a collision-limit estimate on r2SCAN-D4//PBE0-D3(BJ) run on gas-phase reaction ZnCp2 → ZnCp + Cp (remark: not checked against measurements) finished: log10 of an upper bound on the high-pressure rate constant in s⁻¹ (200 °C) = -7.3, log10 of an upper bound on the high-pressure rate constant in s⁻¹ (300 °C) = -2.7, log10 of an upper bound on the high-pressure rate constant in s⁻¹ (400 °C) = 0.5
r²SCAN run on intermetallic Pd2Al3 (space group P-3m1), C in an interstitial position (remark: not checked against measurements) finished: formation energy relative to that of C's most stable site (extreme Pd-rich limit, where a native defect costs no energy) = 0.00 eV, formation energy relative to that of C's most stable site (extreme Al-rich limit, where a native defect costs no energy) = 0.96 eV, formation energy relative to that of C's most stable site (chemical potentials midway between their two extremes) = 0.43 eV
r2SCAN+rVV10 run on bare (0001) face of ruthenium, reaction HfCp(NMe2)3 → C11H22HfN3* + H* (by C-H scission; HfCp(NMe2)3 = (cyclopentadienyl)tris(dimethylamido)hafnium) at a full inhibitor layer of 3-hexyne (bound by hexyne → C6H9* + ½ H2; 3.2 per nm²), less one molecule per cell,, in-plane cell area 1.57 nm² finished: reacting C-H distance at the transition state = 1.70 Å, reacting H-Ru distance at the transition state = 1.74 Å, reacting C-Ru distance at the transition state = 2.48 Å
r2SCAN on r2SCAN+rVV10 geometries run on a-Al2SiO5, one Ar atom (remark: not checked against measurements; a learned potential made the glass; in some cells counted from a lower form of the glass) finished: solution energy at the lowest site (from the free gas, negative if bound, median over 5 cells) = 0.54 eV
binary-encounter-Bethe (BEB) theory on Hartree-Fock orbitals with an ωB97M-V threshold run on gaseous HfCpCl3, name: trichloro(cyclopentadienyl)hafnium (remark: not checked against measurements; Hartree-Fock's electronic state may differ from DFT's) finished: electron-impact ionization rate coefficient (Maxwellian electrons, kT = 2 eV) = 4.6e-16 m³/s, electron-impact ionization rate coefficient (Maxwellian electrons, kT = 3 eV) = 4.1e-15 m³/s, electron-impact ionization rate coefficient (Maxwellian electrons, kT = 5 eV) = 2.8e-14 m³/s, electron-impact ionization rate coefficient (Maxwellian electrons, kT = 10 eV) = 1.5e-13 m³/s
RPBE//r2SCAN+rVV10 run on amorphous InGaZnO4 with 6.9 OH/nm², reaction O-H* + O-ZnEt* → (O)2Zn* + C2H6 (later ligand exchange; following O-H* + ZnEt2 → O-ZnEt* + C2H6; the grafted Zn is bonded to two O of the surface), in-plane supercell area 1.16 nm² (remark: not checked against measurements; one patch of a glass that a learned potential made) finished: reaction energy (to the separated products, at the best site found) = 0.59 eV
CCSD(T)//ωB97X-D3(BJ) run on appearance of Cl⁺ from gaseous GeHCl under electron impact (co-products: GeH + 2 e⁻) (remark: not checked against measurements) finished: thermochemical threshold energy at 0 K = 16.88 eV
B2GP-PLYP-D3(BJ)//ωB97X-D3(BJ) run on reaction InH2(OH)(g) → InH2(g) + OH(g) (remark: not checked against measurements) finished: bond dissociation energy at 0 K = 3.93 eV
r2SCAN+rVV10 run on a 5-atom Ag cluster on bare MgO(100), lowest heaped or upright form finished: shortest Ag-Ag distance within the cluster = 2.67 Å, shortest distance to a surface O atom = 2.39 Å, net Bader charge on the cluster = -0.27 e, net Hirshfeld spin moment on the cluster = 0.9 μB, adhesion energy against the free cluster frozen in this shape (positive if bound) = 1.97 eV
r2SCAN+rVV10 run on Hf0.5Zr0.5O2:La (Pca2₁, 6.25% cation-site substitution, 1.56% of O sites vacant for charge balance), -1% biaxially strained (111) film, disorder represented by a single Hf15Zr15La2O63 SQS, concerted polarization flip via Pbcm as the oxygens pass between cations from one side of their plane to the other finished: volume per cation site (at the transition state) = 33.29 Å³, calculated band gap (at the transition state) = 3.99 eV
optB88-vdW//rev-vdW-DF2 run on reaction MoOCl4(g) + 3 CH3OH(g) → Mo(s) + 3 HCHO(g) + 4 HCl(g) + H2O(g) (remark: this method missed its lab check, putting depositions too far uphill) finished: electronic reaction energy = 4.49 eV, reaction free energy with each gas at 1 bar (200 °C) = 1.28 eV, reaction free energy with each gas at 1 bar (300 °C) = 0.74 eV, reaction free energy with each gas at 1 bar (400 °C) = 0.20 eV
PBEsol on r2SCAN+rVV10 geometries run on Si_Zn at the 180° (21-30) domain wall in wurtzite ZnO, IDB*, kink density 1 per 2.5 cells, wall displacement via kink migration, charge +2, wall coverage one defect per 89 Å² (remark: not checked against measurements) finished: barrier for the same area of wall without the defect = 0.482 eV